First-principles data

Calculations on LuAlO3 [R3c] with rSCAN (remark: doubtful: it includes the strain energy of another functional's geometry) yield an enthalpy of formation of -3.55 eV per atom.

With PBE+D3(BJ), we obtain for a 2D sheet of WMoTe4 (tungsten molybdenum telluride) [Cm] (2 layers thick) a nearest-neighbor distance averaged over all atoms of 2.720 angstrom, a thickness between the outermost atoms of 10.53 angstrom and an average layer-to-layer distance of 6.884 angstrom.

Calculations on SiGe7 [P-43m] with r2SCAN meta-GGA (remark: doubtful: it includes the strain energy of another functional's geometry) yield an alloy formation energy referenced to the Fd-3m phases of silicon and germanium of 7.481 meV atom⁻¹.

Calculations on the point defect V(Ta) (q = 0) in LiNbO3-type lithium tantalate (40-atom supercell) with DFT (PBE) yield a net spin magnetic moment per cell of 5 μ_B and a largest on-site spin moment of 0.839 μ_B.